First-principles data

According to r2SCAN+rVV10, Mg11Al2O2(NH)2(CN2)9Cl2 in P-3m1 has a density of 2.53 g/cm³, an energy above competing phases of 35 meV/atom and a cohesive energy of 5.35 eV/atom.